Calculated properties

formula & system & functional & remark & result \\
\hline
(10-14) MgCl2 surface & ligand transfer Cl* + SiI(CH3)3 → I* + SiCl(CH3)3, which hands I to a top Mg atom (originally bonded to 5 Cl), surface area of 1.56 nm² per cell & HSE06-D3(BJ)//r²SCAN+rVV10 & r2SCAN+rVV10 missed its lab check on barriers; includes a rearrangement after desorption & effective activation energy Ea,eff (largest uphill climb from any state to a later one, desorption included) 1.19 eV \\
outward diffusion of H at the stepped Ru(10-15) surface & the most weakly bound atom of an adsorbed layer of 9.9 H atoms/nm² (10 per cell), with the others left on the surface, from its most stable site up to 2.15 Å deep to that on the surface & rev-vdW-DF2 & not checked against measurements & overall ΔE‡ (no ZPE correction) 0.33 eV; ZPE correction to Ea 0.05 eV; pre-exp. factor (300 °C) 8.6e+12 s⁻¹ \\
outward migration of oxygen at W(100) & 1.2 O/nm², subsurface (≤ 2.15 Å deep) → surface, most stable site of each & BEEF-vdW on rescaled rev-vdW-DF2 geometries & the same calculation in rev-vdW-DF2 missed its lab check & overall ΔE‡ (no ZPE correction) 0.60 eV \\
inward transport of atomic phosphorus at the silicon-terminated (112) facet of MoSi2 in its tetragonal form & phosphorus coverage 1.2 nm⁻², from the most favorable site on the surface to the most favorable one at most 2.15 Å beneath it & BEEF-vdW on rescaled rev-vdW-DF2 geometries & not checked against measurements; the saddle leads to a state with a displaced host atom & overall ΔE‡ (no ZPE correction) 4.52 eV \\
O diffusion into the Si-terminated PtSi(011) surface & axes b < a < c, 1.3 O atoms/nm², from its most stable site up to 2.37 Å deep to that 2.37 to 4.73 Å deep & BEEF-vdW on rescaled rev-vdW-DF2 geometries & not checked against measurements; metastable, as a structure with a displaced host atom lies lower & overall ΔE‡ (no ZPE correction) 1.34 eV \\
F-terminated m-HfO2(-111) (18.3 F nm⁻²) & ligand transfer F* + TiCl4 → Cl* + TiFCl3, which hands Cl to a top Hf atom (originally bonded to 5 F and 3 O; already with 2 Cl in place of as many F; already 2.8 Å from its original site), surface area of 1.31 nm² per cell & rev-vdW-DF2//r²SCAN+rVV10 & r2SCAN+rVV10 missed its lab check on barriers; a higher saddle may lie on the way; a ligand has nearly transferred in the adsorbed state; a lower path may exist; a more strongly bound state lies off this path; includes a rearrangement after desorption; the barrier may be largely the molecule's release from another site; the starting surface has a lower form; the surface is metastable, as it has a lower form & effective activation energy Ea,eff (largest uphill climb from any state to a later one, desorption included) 1.40 eV \\
cubic bixbyite In2O3(111) with a hydroxylated surface of 3.4 bridging OH/nm² & etch step *In + *OH + HCl(g) + H2O(g) → *In-Cl + H2O(g) + H2O(g) (HCl turning OH into H2O, with H2O as the proton's relay), simulation cell of 1.78 nm² & rev-vdW-DF2//r²SCAN+rVV10 & not checked against measurements; a higher saddle may lie on the way; includes a rearrangement after desorption; no saddle was found; the barrier from the intact adsorbed state is unknown & largest forward energy span between any two states of the reaction profile, including desorption 1.31 eV \\
2×1-reconstructed Si(001), otherwise H-terminated & reaction B2H6(g) → BH3* + BH3(g) (dissociative adsorption; one BH3 stays on the Si atom) at the two atoms of one dimer (bare Si and bare Ge), A = 2.36 nm² per surface cell & RPBE//r²SCAN+rVV10 & r2SCAN+rVV10 missed its lab check on barriers; a lower path may exist; no saddle was found; the path ends above the lowest product, and the step's own rise may be far lower & maximum uphill energy along the full pathway through desorption, from any state to any later one 1.09 eV \\
outward migration of fluorine at Mo(111) & most weakly bound atom of a 5.8 atoms/nm² F adlayer (3 per cell), the rest remaining adsorbed, from its most stable site at a depth of 2.15–4.3 Å to its most stable subsurface site within 2.15 Å of the surface & BEEF-vdW on rescaled rev-vdW-DF2 geometries & not checked against measurements & overall ΔE‡ (no ZPE correction) 0.32 eV \\
clean Ta(110) & reaction F* + BF2* → BF3 (ligand's removal by a reducing agent's fragment; following BF3 → BF2* + F*; the grafted B is bonded to three Ta of the surface), A = 1.23 nm² per surface cell & r²SCAN+rVV10 & not checked against measurements; a higher saddle may lie on the way & maximum uphill energy along the full pathway through desorption, from any state to any later one 1.80 eV \\
inward diffusion of F at the Si-terminated C49-TiSi2(021) surface & axes a < c < b, 1.2 F atoms/nm², from its most stable site on the surface to that up to 2.37 Å deep & BEEF-vdW on rescaled rev-vdW-DF2 geometries & not checked against measurements; the real surface would probably be partly covered by its own adatoms & overall ΔE‡ (no ZPE correction) 3.41 eV \\
α-cristobalite SiO2(101) with 4.9 single Si-OH groups per nm² & reaction O-Co(C5H5)* + N2H4 → O-Co(NHNH2)* + CpH (co-reactant's ligand exchange; following O-H* + CoCp2 → O-Co(C5H5)* + CpH; the grafted Co is bonded to one O and one OH of the surface), A = 1.63 nm² per surface cell & rev-vdW-DF2//r²SCAN+rVV10 & r2SCAN+rVV10 missed its lab check on barriers; a lower path may exist; a spin crossing wasn't calculated; its electronic state is in doubt; other bonds change too; the reference surface isn't in its lowest form & maximum uphill energy along the full pathway through desorption, from any state to any later one 2.34 eV \\